Compound & Symmetry & System & Method & Remark & Result \\
\hline
FeCoB2 & Pmc21 & (010) surface, 7.9 Å film & PET-OMat-S (machine-learned potential) & - & surface formation energy 2.93 J/m^2 \\
In2Al3As3P2 & Imm2 & - & PBE & doubtful: it includes the strain energy of another functional's geometry & alloy formation enthalpy from the Imm2 parent compounds In2Al3P5 and In2Al3As5 3.671 meV atom⁻¹ \\